Simulation summary

According to DD-PBE0 on HSE06 geometries, As on N's site next to Fe on Ga's site in wurtzite GaN (P63mc) (charge -1, spin 2, about C1 symmetry, nucleus: Ga with 4 N at 1.90 to 1.96 Å, 3.26 Å from the atom with the most spin) (remark: the isotropic part lacks core polarization) has a gallium-69 contact hyperfine constant of 10.8 MHz and a ⁶⁹Ga anisotropic hyperfine parameter b (A∥ = a + 2b) of 0.75 MHz.